First-principles data

gaseous styrene was studied in ωB97M-V//ωB97X-D3(BJ), where its C 2p share of the orbital emptied by vertical ionization equals 99 % and its root-mean-square radius of the orbital emptied by vertical ionization equals 2.3 Å.

Within ωB97M-V//ωB97X-D3(BJ), gaseous Si(allyl)H3 (name: (allyl)silane) is found to have a C 2p share of the orbital emptied by vertical ionization of 86 %, a Si 3p share of the orbital emptied by vertical ionization of 6 %, a H 1s share of the orbital emptied by vertical ionization of 6 % and a root-mean-square radius of the orbital emptied by vertical ionization of 1.7 Å.